Relaxed structures from a DFT study of Cu on Si's site at the threading edge (a-type) dislocation in SiC (P63mc)

They can include metastable forms and reference structures, such as a clean host or a free molecule. Learned potentials proposed many of the starting structures, and made any amorphous part.

The defect in the perfect supercell (C240CuSi239, charge -1, net moment 2 μB), relaxed in r2SCAN:
480
Lattice="15.3883 -15.992 0 15.3883 15.992 0 0 0 10.0766" pbc="T T T"
Si 13.851 -13.318 -0.001
Si 16.926 -13.318 -0.001
Si 12.308 -10.65 -0.001
Si 18.469 -10.65 -0.001
C 13.849 -13.316 1.89
C 16.928 -13.316 1.89
C 12.31 -10.653 1.889
C 15.388 -10.653 1.887
C 18.466 -10.653 1.889
C 7.696 -7.996 1.887
C 10.772 -7.992 1.888
C 13.849 -7.99 1.888
C 16.927 -7.99 1.888
C 20.005 -7.992 1.888
C 6.157 -5.332 1.887
C 9.233 -5.329 1.887
C 12.31 -5.327 1.888
C 15.388 -5.326 1.888
C 18.466 -5.327 1.888
C 21.544 -5.329 1.888
C 24.62 -5.332 1.887
C 4.616 -2.667 1.885
C 7.694 -2.665 1.887
C 10.771 -2.664 1.887
C 13.849 -2.663 1.888
C 16.927 -2.663 1.888
C 20.006 -2.664 1.888
C 23.083 -2.665 1.887
C 26.16 -2.668 1.885
C 3.077 -0.002 1.888
C 6.155 -0.001 1.888
C 9.232 0 1.888
C 12.31 0.001 1.888
C 15.388 0.001 1.888
C 18.467 0.001 1.888
C 21.545 0 1.888
C 24.622 -0.001 1.888
C 27.699 -0.002 1.888
C 4.614 2.666 1.888
C 7.692 2.665 1.888
C 10.77 2.665 1.888
C 13.849 2.665 1.887
C 16.928 2.665 1.887
C 20.006 2.665 1.888
C 23.085 2.665 1.888
C 26.163 2.666 1.888
C 6.153 5.332 1.888
C 9.23 5.329 1.888
C 12.309 5.328 1.887
C 15.388 5.328 1.887
C 18.467 5.328 1.887
C 21.546 5.329 1.888
C 24.623 5.332 1.888
C 7.693 7.996 1.888
C 10.769 7.992 1.888
C 13.848 7.992 1.887
C 16.928 7.992 1.887
C 20.008 7.992 1.888
C 12.307 10.654 1.887
C 15.388 10.656 1.886
C 18.47 10.654 1.887
C 13.848 13.318 1.884
C 16.928 13.318 1.884
C 15.388 -15.981 1.997
Si 15.388 -14.213 2.516
Si 13.85 -11.547 2.518
Si 16.927 -11.547 2.518
Si 9.235 -8.884 2.518
Si 12.311 -8.881 2.519
Si 15.388 -8.882 2.518
Si 18.466 -8.881 2.519
Si 21.542 -8.884 2.518
Si 7.694 -6.219 2.518
Si 10.771 -6.217 2.519
Si 13.849 -6.216 2.519
Si 16.927 -6.216 2.519
Si 20.006 -6.217 2.519
Si 23.083 -6.219 2.518
Si 6.152 -3.553 2.517
Si 9.231 -3.552 2.518
Si 12.309 -3.551 2.518
Si 15.388 -3.551 2.519
Si 18.467 -3.551 2.519
Si 21.546 -3.552 2.518
Si 24.625 -3.554 2.517
Si 1.534 -0.893 2.512
Si 4.61 -0.889 2.516
Si 7.69 -0.888 2.518
Si 10.77 -0.887 2.518
Si 13.849 -0.887 2.518
Si 16.928 -0.887 2.518
Si 20.007 -0.887 2.518
Si 23.086 -0.888 2.518
Si 26.166 -0.889 2.516
Si 29.243 -0.893 2.511
Si 3.069 1.775 2.516
Si 6.149 1.776 2.518
Si 9.229 1.777 2.518
Si 12.309 1.778 2.518
Si 15.388 1.778 2.518
Si 18.468 1.778 2.518
Si 21.547 1.777 2.518
Si 24.627 1.776 2.518
Si 27.707 1.775 2.516
Si 4.612 4.442 2.518
Si 7.69 4.441 2.518
Si 10.77 4.442 2.518
Si 13.849 4.442 2.518
Si 16.928 4.442 2.518
Si 20.007 4.442 2.518
Si 23.086 4.441 2.518
Si 26.164 4.442 2.518
Si 9.231 7.106 2.518
Si 12.31 7.107 2.518
Si 15.388 7.107 2.518
Si 18.467 7.107 2.518
Si 21.546 7.106 2.518
Si 10.772 9.771 2.518
Si 13.85 9.773 2.517
Si 16.927 9.773 2.517
Si 20.005 9.771 2.518
Si 12.315 12.436 2.514
Si 15.388 12.439 2.514
Si 18.462 12.436 2.514
C 15.388 -14.204 4.423
C 13.849 -11.541 4.412
C 16.927 -11.542 4.412
C 9.235 -8.884 4.413
C 12.311 -8.879 4.414
C 15.388 -8.878 4.413
C 18.466 -8.879 4.414
C 21.542 -8.884 4.413
C 7.696 -6.22 4.413
C 10.772 -6.216 4.413
C 13.85 -6.214 4.413
C 16.927 -6.214 4.413
C 20.005 -6.216 4.413
C 23.081 -6.22 4.413
C 6.156 -3.555 4.412
C 9.233 -3.552 4.413
C 12.31 -3.551 4.413
C 15.388 -3.55 4.413
C 18.466 -3.551 4.413
C 21.544 -3.552 4.413
C 24.62 -3.555 4.412
C 1.544 -0.895 4.418
C 4.617 -0.89 4.411
C 7.694 -0.888 4.413
C 10.771 -0.887 4.413
C 13.849 -0.886 4.413
C 16.927 -0.886 4.413
C 20.005 -0.887 4.413
C 23.083 -0.888 4.413
C 26.159 -0.89 4.412
C 29.233 -0.895 4.418
C 3.075 1.777 4.413
C 6.152 1.777 4.413
C 9.231 1.777 4.413
C 12.31 1.778 4.413
C 15.388 1.778 4.413
C 18.467 1.778 4.413
C 21.546 1.777 4.413
C 24.624 1.777 4.413
C 27.702 1.777 4.413
C 4.614 4.443 4.414
C 7.692 4.442 4.413
C 10.77 4.442 4.413
C 13.849 4.442 4.413
C 16.928 4.442 4.413
C 20.007 4.442 4.413
C 23.085 4.442 4.413
C 26.162 4.443 4.414
C 9.23 7.106 4.413
C 12.309 7.106 4.413
C 15.388 7.106 4.413
C 18.467 7.106 4.413
C 21.546 7.106 4.413
C 10.769 9.769 4.413
C 13.849 9.77 4.412
C 16.928 9.77 4.412
C 20.008 9.769 4.413
C 12.307 12.432 4.408
C 15.388 12.434 4.411
C 18.47 12.432 4.408
Si 13.853 -13.322 5.039
Si 16.923 -13.322 5.039
Si 12.313 -10.659 5.038
Si 15.388 -10.658 5.037
Si 18.463 -10.659 5.038
Si 7.696 -7.996 5.037
Si 10.773 -7.994 5.037
Si 13.85 -7.993 5.037
Si 16.927 -7.993 5.037
Si 20.004 -7.994 5.037
Si 6.155 -5.331 5.037
Si 9.232 -5.329 5.037
Si 12.31 -5.328 5.037
Si 15.388 -5.328 5.037
Si 18.466 -5.328 5.037
Si 21.544 -5.329 5.037
Si 24.622 -5.331 5.037
Si 4.613 -2.667 5.036
Si 7.691 -2.665 5.037
Si 10.77 -2.664 5.037
Si 13.849 -2.663 5.037
Si 16.928 -2.663 5.037
Si 20.006 -2.664 5.037
Si 23.085 -2.665 5.037
Si 26.163 -2.667 5.036
Si 0 -0.002 5.038
Si 3.074 -0.003 5.038
Si 6.15 -0.001 5.037
Si 9.23 0 5.037
Si 12.309 0.001 5.037
Si 15.388 0.001 5.037
Si 18.468 0.001 5.037
Si 21.547 0 5.037
Si 24.626 -0.001 5.037
Si 27.703 -0.003 5.038
Si 4.609 2.664 5.038
Si 7.689 2.664 5.037
Si 10.769 2.665 5.037
Si 13.848 2.666 5.037
Si 16.928 2.666 5.037
Si 20.008 2.665 5.037
Si 23.088 2.664 5.037
Si 26.167 2.664 5.038
Si 6.151 5.33 5.037
Si 9.229 5.33 5.037
Si 12.309 5.331 5.037
Si 15.388 5.331 5.037
Si 18.468 5.331 5.037
Si 21.547 5.33 5.037
Si 24.625 5.33 5.037
Si 7.692 7.996 5.037
Si 10.77 7.995 5.037
Si 13.849 7.997 5.037
Si 16.928 7.997 5.037
Si 20.007 7.995 5.037
Si 12.31 10.66 5.036
Si 15.388 10.663 5.038
Si 18.467 10.66 5.036
Si 13.848 13.323 5.037
Si 16.929 13.323 5.037
C 13.85 -13.316 6.921
C 16.926 -13.316 6.921
C 12.31 -10.656 6.926
C 15.388 -10.653 6.925
C 18.466 -10.656 6.926
C 7.695 -7.996 6.926
C 10.772 -7.992 6.926
C 13.849 -7.99 6.926
C 16.927 -7.99 6.926
C 20.005 -7.992 6.926
C 6.157 -5.332 6.925
C 9.233 -5.329 6.926
C 12.31 -5.327 6.926
C 15.388 -5.327 6.926
C 18.466 -5.327 6.926
C 21.544 -5.329 6.926
C 24.62 -5.332 6.925
C 4.617 -2.667 6.924
C 7.694 -2.665 6.925
C 10.771 -2.664 6.926
C 13.849 -2.663 6.926
C 16.927 -2.663 6.926
C 20.005 -2.664 6.926
C 23.083 -2.665 6.926
C 26.16 -2.667 6.925
C 3.078 -0.001 6.923
C 6.154 0 6.926
C 9.232 0 6.926
C 12.31 0.001 6.926
C 15.388 0.001 6.926
C 18.467 0.001 6.926
C 21.545 0.001 6.926
C 24.623 0 6.926
C 27.699 -0.001 6.923
C 4.613 2.666 6.927
C 7.692 2.665 6.926
C 10.77 2.665 6.926
C 13.849 2.665 6.926
C 16.928 2.665 6.926
C 20.006 2.665 6.926
C 23.085 2.665 6.926
C 26.163 2.666 6.927
C 6.154 5.331 6.926
C 9.231 5.329 6.926
C 12.309 5.329 6.926
C 15.388 5.329 6.925
C 18.467 5.329 6.926
C 21.546 5.329 6.926
C 24.623 5.331 6.926
C 7.693 7.996 6.926
C 10.769 7.992 6.925
C 13.849 7.992 6.925
C 16.928 7.992 6.925
C 20.007 7.992 6.925
C 12.308 10.655 6.924
C 15.388 10.657 6.926
C 18.469 10.655 6.923
C 13.843 13.318 6.916
C 16.934 13.318 6.916
C 15.388 15.985 6.931
Si 12.316 -12.435 7.562
Si 15.388 -12.435 7.557
Si 18.461 -12.435 7.562
Si 10.773 -9.77 7.557
Si 13.85 -9.77 7.557
Si 16.927 -9.77 7.557
Si 20.003 -9.77 7.558
Si 9.233 -7.106 7.557
Si 12.311 -7.105 7.557
Si 15.388 -7.105 7.557
Si 18.466 -7.105 7.557
Si 21.544 -7.106 7.557
Si 4.614 -4.443 7.556
Si 7.692 -4.441 7.556
Si 10.771 -4.44 7.557
Si 13.849 -4.44 7.557
Si 16.928 -4.44 7.557
Si 20.006 -4.44 7.557
Si 23.084 -4.441 7.557
Si 26.162 -4.443 7.556
Si 3.07 -1.778 7.557
Si 6.151 -1.777 7.556
Si 9.23 -1.776 7.557
Si 12.309 -1.776 7.557
Si 15.388 -1.776 7.557
Si 18.467 -1.776 7.557
Si 21.547 -1.776 7.557
Si 24.626 -1.777 7.557
Si 27.707 -1.778 7.557
Si 1.534 0.895 7.565
Si 4.609 0.887 7.56
Si 7.689 0.887 7.557
Si 10.769 0.888 7.557
Si 13.849 0.889 7.557
Si 16.928 0.889 7.557
Si 20.007 0.888 7.557
Si 23.087 0.887 7.557
Si 26.168 0.887 7.56
Si 29.242 0.895 7.565
Si 6.15 3.553 7.558
Si 9.229 3.552 7.557
Si 12.309 3.553 7.557
Si 15.388 3.553 7.557
Si 18.468 3.553 7.557
Si 21.547 3.552 7.557
Si 24.627 3.553 7.558
Si 7.692 6.218 7.557
Si 10.769 6.217 7.557
Si 13.849 6.218 7.557
Si 16.928 6.218 7.557
Si 20.007 6.217 7.557
Si 23.085 6.218 7.557
Si 9.232 8.884 7.556
Si 12.309 8.882 7.557
Si 15.388 8.884 7.557
Si 18.468 8.882 7.557
Si 21.544 8.884 7.556
Si 13.848 11.548 7.562
Si 16.929 11.548 7.562
Si 15.388 14.194 7.578
C 3.073 -1.783 9.449
C 27.704 -1.783 9.449
C 1.623 0.967 9.422
C 29.154 0.967 9.422
C 15.388 14.057 9.407
C 12.304 -12.413 9.455
C 15.388 -12.422 9.45
C 18.473 -12.412 9.455
C 10.768 -9.762 9.452
C 13.848 -9.763 9.452
C 16.928 -9.762 9.452
C 20.009 -9.762 9.452
C 9.232 -7.104 9.451
C 12.31 -7.102 9.452
C 15.388 -7.101 9.452
C 18.467 -7.102 9.452
C 21.545 -7.103 9.452
C 4.619 -4.447 9.451
C 7.694 -4.442 9.451
C 10.771 -4.44 9.451
C 13.849 -4.439 9.452
C 16.927 -4.439 9.452
C 20.005 -4.44 9.452
C 23.082 -4.442 9.451
C 26.158 -4.447 9.451
C 6.154 -1.778 9.451
C 9.232 -1.777 9.451
C 12.31 -1.776 9.451
C 15.388 -1.776 9.452
C 18.467 -1.776 9.452
C 21.545 -1.776 9.451
C 24.622 -1.778 9.451
C 4.622 0.887 9.453
C 7.695 0.888 9.451
C 10.771 0.888 9.451
C 13.849 0.888 9.451
C 16.927 0.888 9.451
C 20.005 0.888 9.451
C 23.082 0.888 9.452
C 26.155 0.887 9.453
C 6.154 3.555 9.452
C 9.231 3.551 9.452
C 12.309 3.551 9.451
C 15.388 3.551 9.451
C 18.467 3.551 9.451
C 21.546 3.551 9.452
C 24.622 3.555 9.452
C 7.693 6.219 9.452
C 10.768 6.212 9.451
C 13.848 6.213 9.451
C 16.928 6.213 9.451
C 20.008 6.213 9.451
C 23.083 6.219 9.452
C 9.232 8.882 9.451
C 12.303 8.869 9.451
C 15.388 8.873 9.451
C 18.473 8.869 9.451
C 21.545 8.882 9.451
C 13.831 11.515 9.454
C 16.946 11.515 9.454
Si 15.388 -10.656 10.074
Si 7.695 -7.996 10.075
Si 10.77 -7.991 10.075
Si 13.849 -7.991 10.075
Si 16.927 -7.991 10.075
Si 20.007 -7.991 10.075
Si 6.154 -5.331 10.074
Si 9.231 -5.328 10.075
Si 12.31 -5.328 10.075
Si 15.388 -5.327 10.075
Si 18.467 -5.328 10.075
Si 21.546 -5.328 10.075
Si 24.623 -5.331 10.074
Si 4.607 -2.665 10.072
Si 7.69 -2.664 10.075
Si 10.77 -2.664 10.075
Si 13.849 -2.663 10.075
Si 16.928 -2.663 10.075
Si 20.007 -2.664 10.075
Si 23.087 -2.664 10.075
Si 26.17 -2.665 10.072
Si 3.059 -0.002 10.075
Si 6.152 -0.001 10.075
Si 9.231 0 10.075
Si 12.309 0.001 10.075
Si 15.388 0.001 10.075
Si 18.467 0.001 10.075
Si 21.546 0 10.075
Si 24.625 -0.001 10.075
Si 27.718 -0.002 10.075
Si 4.609 2.666 10.074
Si 7.69 2.664 10.075
Si 10.769 2.664 10.075
Si 13.849 2.665 10.075
Si 16.928 2.665 10.075
Si 20.007 2.664 10.075
Si 23.087 2.664 10.075
Si 26.168 2.666 10.074
Si 6.153 5.331 10.075
Si 9.23 5.328 10.075
Si 12.309 5.328 10.075
Si 15.388 5.329 10.075
Si 18.468 5.328 10.075
Si 21.547 5.328 10.075
Si 24.624 5.331 10.075
Si 7.694 7.996 10.075
Si 10.769 7.989 10.075
Si 13.848 7.992 10.074
Si 16.928 7.992 10.074
Si 20.008 7.989 10.075
Si 12.306 10.646 10.074
Si 18.47 10.647 10.074
Si 15.388 10.657 10.07
Si 13.868 13.309 10.063
Si 16.909 13.309 10.063
Cu 15.389 15.937 10.06

The defect in the perfect supercell (C240CuSi239, net moment 3 μB), relaxed in r2SCAN:
480
Lattice="15.3883 -15.992 0 15.3883 15.992 0 0 0 10.0766" pbc="T T T"
Si 13.848 -13.326 -0.001
Si 12.31 -10.661 -0.001
Si 7.695 -7.997 -0.001
Si 10.772 -7.995 -0.001
Si 6.157 -5.333 -0.001
Si 24.619 0 -0.001
Si 4.618 2.666 -0.001
Si 7.696 2.666 -0.001
Si 23.082 2.665 -0.001
Si 26.159 2.666 -0.001
Si 6.157 5.331 -0.001
Si 9.234 5.331 -0.001
Si 12.311 5.33 -0.001
Si 15.389 5.33 -0.001
Si 18.466 5.33 -0.001
Si 21.544 5.33 -0.001
Si 24.621 5.331 -0.001
Si 7.695 7.996 -0.001
Si 10.772 7.995 -0.001
Si 13.85 7.995 -0.001
Si 16.927 7.995 -0.001
Si 20.005 7.995 -0.001
Si 12.31 10.659 -0.001
Si 15.388 10.659 -0.001
Si 18.466 10.659 -0.001
Si 16.927 13.324 -0.001
C 13.848 -13.326 1.887
C 16.927 -13.32 1.892
C 12.31 -10.661 1.888
C 15.386 -10.658 1.886
C 18.468 -10.658 1.886
C 7.695 -7.997 1.888
C 10.772 -7.996 1.888
C 13.849 -7.994 1.888
C 16.927 -7.995 1.887
C 20.006 -7.994 1.888
C 6.157 -5.332 1.888
C 9.234 -5.331 1.888
C 12.311 -5.33 1.888
C 15.389 -5.33 1.887
C 18.466 -5.33 1.887
C 21.544 -5.33 1.888
C 24.621 -5.331 1.888
C 4.619 -2.669 1.886
C 7.695 -2.666 1.887
C 10.773 -2.665 1.887
C 13.85 -2.665 1.887
C 16.927 -2.665 1.887
C 20.005 -2.665 1.888
C 23.082 -2.665 1.888
C 26.159 -2.666 1.887
C 3.083 -0.004 1.892
C 6.159 0 1.886
C 9.235 0 1.888
C 12.312 0 1.888
C 15.389 0 1.888
C 18.466 0 1.888
C 21.543 0 1.888
C 24.62 0 1.888
C 27.695 0 1.886
C 4.618 2.666 1.887
C 7.695 2.665 1.888
C 10.773 2.665 1.888
C 13.85 2.665 1.888
C 16.927 2.665 1.888
C 20.005 2.665 1.888
C 23.082 2.665 1.888
C 26.16 2.665 1.888
C 6.156 5.331 1.888
C 9.233 5.331 1.888
C 12.311 5.33 1.888
C 15.389 5.33 1.888
C 18.466 5.33 1.888
C 21.544 5.33 1.888
C 24.621 5.331 1.888
C 7.694 7.996 1.888
C 10.772 7.995 1.888
C 13.85 7.995 1.888
C 16.927 7.995 1.888
C 20.005 7.995 1.888
C 12.31 10.66 1.888
C 15.388 10.66 1.888
C 18.466 10.66 1.888
C 13.848 13.323 1.886
C 16.927 13.324 1.887
C 15.383 15.988 1.892
Si 15.387 -14.215 2.515
Si 13.849 -11.549 2.518
Si 16.927 -11.543 2.515
Si 9.233 -8.885 2.519
Si 12.311 -8.884 2.519
Si 15.388 -8.882 2.518
Si 18.467 -8.882 2.518
Si 21.544 -8.884 2.519
Si 7.695 -6.22 2.519
Si 10.772 -6.219 2.519
Si 13.85 -6.218 2.518
Si 16.927 -6.218 2.518
Si 20.005 -6.218 2.519
Si 23.082 -6.219 2.519
Si 6.157 -3.556 2.518
Si 9.234 -3.554 2.518
Si 12.311 -3.553 2.518
Si 15.389 -3.553 2.518
Si 18.466 -3.553 2.518
Si 21.544 -3.553 2.519
Si 24.62 -3.554 2.518
Si 1.539 -0.891 2.515
Si 4.623 -0.893 2.515
Si 7.697 -0.889 2.518
Si 10.773 -0.888 2.518
Si 13.85 -0.888 2.519
Si 16.927 -0.888 2.519
Si 20.005 -0.888 2.519
Si 23.081 -0.888 2.519
Si 26.158 -0.889 2.518
Si 29.231 -0.893 2.515
Si 3.079 1.777 2.515
Si 6.156 1.776 2.518
Si 9.234 1.777 2.519
Si 12.311 1.777 2.519
Si 15.389 1.777 2.519
Si 18.466 1.777 2.519
Si 21.543 1.777 2.519
Si 24.621 1.777 2.519
Si 27.698 1.776 2.518
Si 4.617 4.443 2.518
Si 7.695 4.442 2.519
Si 10.772 4.442 2.519
Si 13.85 4.442 2.519
Si 16.927 4.442 2.519
Si 20.005 4.442 2.519
Si 23.083 4.442 2.519
Si 26.16 4.442 2.519
Si 9.233 7.107 2.519
Si 12.311 7.107 2.519
Si 15.389 7.107 2.519
Si 18.466 7.107 2.519
Si 21.544 7.107 2.519
Si 10.771 9.772 2.519
Si 13.849 9.772 2.519
Si 16.927 9.772 2.519
Si 20.006 9.772 2.519
Si 12.309 12.436 2.518
Si 15.388 12.437 2.519
Si 18.467 12.437 2.518
C 15.387 -14.215 4.409
C 13.85 -11.549 4.413
C 16.927 -11.54 4.406
C 9.234 -8.885 4.413
C 12.311 -8.884 4.413
C 15.388 -8.882 4.413
C 18.467 -8.882 4.413
C 21.544 -8.884 4.413
C 7.696 -6.22 4.413
C 10.773 -6.219 4.413
C 13.85 -6.218 4.413
C 16.927 -6.218 4.413
C 20.005 -6.218 4.413
C 23.082 -6.219 4.413
C 6.158 -3.556 4.413
C 9.234 -3.554 4.413
C 12.311 -3.553 4.413
C 15.389 -3.553 4.413
C 18.466 -3.553 4.413
C 21.543 -3.553 4.413
C 24.62 -3.554 4.413
C 1.539 -0.891 4.409
C 4.626 -0.894 4.406
C 7.697 -0.889 4.413
C 10.774 -0.888 4.413
C 13.85 -0.888 4.413
C 16.927 -0.888 4.413
C 20.004 -0.888 4.413
C 23.081 -0.889 4.413
C 26.157 -0.889 4.413
C 29.229 -0.894 4.406
C 3.079 1.777 4.409
C 6.156 1.777 4.413
C 9.234 1.777 4.413
C 12.311 1.777 4.413
C 15.389 1.777 4.413
C 18.466 1.777 4.413
C 21.543 1.777 4.413
C 24.621 1.777 4.413
C 27.699 1.776 4.413
C 4.617 4.443 4.413
C 7.695 4.442 4.413
C 10.772 4.442 4.413
C 13.85 4.442 4.413
C 16.927 4.442 4.413
C 20.005 4.442 4.413
C 23.083 4.442 4.413
C 26.16 4.442 4.413
C 9.233 7.107 4.413
C 12.311 7.107 4.413
C 15.388 7.107 4.413
C 18.466 7.107 4.413
C 21.544 7.107 4.413
C 10.771 9.772 4.413
C 13.849 9.772 4.413
C 16.927 9.772 4.414
C 20.006 9.772 4.413
C 12.309 12.436 4.413
C 15.388 12.437 4.413
C 18.467 12.437 4.413
Si 13.85 -13.327 5.037
Si 16.927 -13.328 5.026
Si 12.31 -10.661 5.037
Si 15.387 -10.659 5.037
Si 18.467 -10.659 5.037
Si 7.695 -7.997 5.037
Si 10.772 -7.996 5.037
Si 13.849 -7.994 5.037
Si 16.927 -7.995 5.037
Si 20.006 -7.994 5.037
Si 6.157 -5.332 5.037
Si 9.234 -5.331 5.037
Si 12.311 -5.33 5.037
Si 15.389 -5.33 5.037
Si 18.466 -5.33 5.037
Si 21.544 -5.33 5.037
Si 24.621 -5.331 5.037
Si 4.619 -2.668 5.037
Si 7.696 -2.666 5.037
Si 10.773 -2.665 5.037
Si 13.85 -2.665 5.037
Si 16.927 -2.665 5.037
Si 20.005 -2.665 5.037
Si 23.082 -2.665 5.037
Si 26.159 -2.666 5.037
Si 0.001 0 5.026
Si 3.078 0 5.026
Si 6.158 0 5.037
Si 9.235 0 5.037
Si 12.312 0 5.037
Si 15.389 0 5.037
Si 18.466 0 5.037
Si 21.543 0 5.037
Si 24.619 0 5.037
Si 27.696 -0.001 5.037
Si 4.617 2.665 5.037
Si 7.695 2.665 5.037
Si 10.773 2.665 5.037
Si 13.85 2.665 5.037
Si 16.927 2.665 5.037
Si 20.005 2.665 5.037
Si 23.082 2.665 5.037
Si 26.16 2.665 5.037
Si 6.156 5.331 5.037
Si 9.233 5.33 5.037
Si 12.311 5.33 5.037
Si 15.389 5.33 5.037
Si 18.466 5.33 5.037
Si 21.544 5.33 5.037
Si 24.621 5.33 5.037
Si 7.694 7.996 5.037
Si 10.772 7.995 5.037
Si 13.85 7.995 5.037
Si 16.927 7.995 5.037
Si 20.005 7.995 5.037
Si 12.31 10.659 5.037
Si 15.388 10.66 5.037
Si 18.466 10.66 5.037
Si 13.848 13.324 5.037
Si 16.927 13.326 5.037
C 13.845 -13.324 6.926
C 16.927 -13.214 6.886
C 12.309 -10.66 6.926
C 15.382 -10.649 6.926
C 18.472 -10.649 6.926
C 7.695 -7.997 6.926
C 10.771 -7.995 6.926
C 13.848 -7.992 6.926
C 16.927 -7.993 6.926
C 20.007 -7.992 6.926
C 6.158 -5.335 6.926
C 9.234 -5.331 6.926
C 12.311 -5.329 6.926
C 15.388 -5.329 6.926
C 18.466 -5.329 6.926
C 21.544 -5.329 6.926
C 24.621 -5.331 6.926
C 4.624 -2.677 6.926
C 7.697 -2.667 6.926
C 10.773 -2.665 6.926
C 13.85 -2.665 6.926
C 16.927 -2.665 6.926
C 20.005 -2.665 6.926
C 23.082 -2.665 6.926
C 26.158 -2.667 6.926
C 3.176 -0.057 6.886
C 30.679 -0.057 6.886
C 6.169 -0.001 6.925
C 9.238 0 6.926
C 12.313 0 6.926
C 15.389 0 6.926
C 18.466 0 6.926
C 21.542 0 6.926
C 24.617 0 6.926
C 27.685 -0.001 6.926
C 4.621 2.668 6.926
C 7.697 2.666 6.926
C 10.773 2.665 6.926
C 13.85 2.665 6.926
C 16.927 2.665 6.926
C 20.005 2.665 6.926
C 23.081 2.665 6.926
C 26.157 2.666 6.926
C 6.158 5.332 6.926
C 9.234 5.331 6.926
C 12.311 5.33 6.926
C 15.389 5.33 6.926
C 18.466 5.33 6.926
C 21.544 5.33 6.926
C 24.621 5.331 6.926
C 7.695 7.997 6.926
C 10.771 7.995 6.926
C 13.849 7.994 6.926
C 16.927 7.994 6.926
C 20.005 7.994 6.926
C 12.308 10.657 6.926
C 15.388 10.658 6.926
C 18.467 10.658 6.926
C 13.842 13.315 6.926
C 16.927 13.321 6.926
Cu 1.54 0.888 7.548
Si 12.307 -12.436 7.557
Si 15.379 -12.434 7.561
Si 18.475 -12.434 7.561
Si 10.77 -9.772 7.557
Si 13.844 -9.767 7.558
Si 16.927 -9.771 7.557
Si 20.01 -9.767 7.558
Si 9.233 -7.108 7.557
Si 12.309 -7.105 7.557
Si 15.388 -7.106 7.557
Si 18.467 -7.106 7.557
Si 21.545 -7.105 7.557
Si 4.619 -4.45 7.558
Si 7.695 -4.443 7.557
Si 10.772 -4.442 7.557
Si 13.85 -4.441 7.557
Si 16.927 -4.441 7.557
Si 20.005 -4.441 7.557
Si 23.083 -4.442 7.557
Si 26.159 -4.443 7.557
Si 3.077 -1.788 7.561
Si 6.157 -1.778 7.557
Si 9.235 -1.777 7.557
Si 12.312 -1.776 7.557
Si 15.389 -1.776 7.557
Si 18.466 -1.776 7.557
Si 21.543 -1.777 7.557
Si 24.62 -1.777 7.557
Si 27.697 -1.778 7.557
Si 4.625 0.894 7.561
Si 7.702 0.89 7.558
Si 10.775 0.889 7.557
Si 13.851 0.889 7.557
Si 16.927 0.889 7.557
Si 20.004 0.889 7.557
Si 23.08 0.889 7.557
Si 26.153 0.89 7.558
Si 29.229 0.894 7.561
Si 6.159 3.556 7.557
Si 9.235 3.554 7.557
Si 12.312 3.554 7.557
Si 15.389 3.553 7.557
Si 18.466 3.553 7.557
Si 21.543 3.554 7.557
Si 24.62 3.554 7.557
Si 7.696 6.22 7.557
Si 10.772 6.218 7.557
Si 13.85 6.218 7.557
Si 16.927 6.218 7.557
Si 20.005 6.218 7.557
Si 23.082 6.218 7.557
Si 9.233 8.884 7.557
Si 12.31 8.882 7.557
Si 15.389 8.882 7.557
Si 18.466 8.882 7.557
Si 21.545 8.882 7.557
Si 13.847 11.542 7.558
Si 16.927 11.545 7.557
Si 15.389 14.204 7.561
C 12.309 -12.437 9.452
C 15.385 -12.434 9.452
C 18.469 -12.434 9.452
C 10.771 -9.772 9.452
C 13.847 -9.77 9.451
C 16.927 -9.771 9.451
C 20.008 -9.77 9.451
C 9.233 -7.108 9.452
C 12.31 -7.106 9.452
C 15.388 -7.106 9.451
C 18.466 -7.106 9.451
C 21.545 -7.106 9.452
C 4.618 -4.446 9.451
C 7.695 -4.443 9.451
C 10.772 -4.442 9.451
C 13.85 -4.442 9.451
C 16.927 -4.442 9.451
C 20.005 -4.442 9.451
C 23.083 -4.442 9.452
C 26.16 -4.443 9.452
C 3.08 -1.783 9.452
C 6.157 -1.778 9.451
C 9.234 -1.777 9.451
C 12.311 -1.776 9.451
C 15.389 -1.776 9.451
C 18.466 -1.777 9.452
C 21.543 -1.777 9.452
C 24.621 -1.777 9.452
C 27.698 -1.778 9.451
C 4.622 0.889 9.452
C 7.698 0.889 9.451
C 10.774 0.889 9.452
C 13.85 0.889 9.452
C 16.927 0.889 9.452
C 20.004 0.889 9.452
C 23.081 0.889 9.452
C 26.156 0.889 9.451
C 29.232 0.889 9.452
C 6.157 3.555 9.452
C 9.234 3.554 9.452
C 12.312 3.554 9.452
C 15.389 3.554 9.452
C 18.466 3.554 9.452
C 21.543 3.554 9.452
C 24.62 3.554 9.452
C 7.695 6.22 9.452
C 10.772 6.219 9.452
C 13.85 6.218 9.452
C 16.927 6.218 9.452
C 20.005 6.218 9.452
C 23.082 6.219 9.452
C 9.233 8.884 9.452
C 12.31 8.883 9.452
C 15.389 8.883 9.452
C 18.466 8.883 9.452
C 21.544 8.883 9.452
C 13.848 11.545 9.451
C 16.927 11.547 9.452
C 15.386 14.209 9.452
C 1.539 0.887 9.557
Si 16.927 -13.316 10.072
Si 15.387 -10.658 10.074
Si 18.468 -10.658 10.074
Si 13.849 -7.994 10.075
Si 16.927 -7.995 10.075
Si 20.006 -7.994 10.075
Si 9.233 -5.331 10.075
Si 12.311 -5.33 10.075
Si 15.389 -5.33 10.075
Si 18.466 -5.33 10.075
Si 21.544 -5.33 10.075
Si 24.621 -5.331 10.075
Si 4.619 -2.669 10.074
Si 7.695 -2.666 10.075
Si 10.773 -2.665 10.075
Si 13.85 -2.665 10.075
Si 16.927 -2.665 10.075
Si 20.005 -2.665 10.075
Si 23.082 -2.665 10.075
Si 26.159 -2.666 10.075
Si 3.088 -0.006 10.072
Si 6.16 0 10.074
Si 9.235 0 10.075
Si 12.312 0 10.075
Si 15.389 0 10.075
Si 18.466 0 10.075
Si 21.543 0 10.075
Si 27.695 0 10.074
Si 30.766 -0.007 10.073
Si 10.773 2.665 10.075
Si 13.85 2.665 10.075
Si 16.927 2.665 10.075
Si 20.005 2.665 10.075
Si 13.847 13.322 10.074
